Simulation summary

The band of the Si-O stretch of O bonded to Si and Y (the higher in wavenumber of 2 such; one mode per cell) at the reacting site after the step Y-O-H* + HfCl4 → Y-O-HfCl3* + HCl (earlier: YCp3 binds at O-H and loses Cp as CpH, then H2O replaces the grafted group's Cp with OH, releasing CpH (twice)) on alpha-cristobalite SiO$_2$ (101) surface carrying 4.9 × 10¹⁴ single silanols/cm² (cell covering 1.6 square nanometres) was studied in DFT-PBEsol (remark: not checked against measurements; another conformer than in r2SCAN+rVV10; one OH had gained or lost an atom beforehand, which the equation doesn't show; the product may have lower forms), where its out-of-plane IR intensity per cell equals 300 km/mol.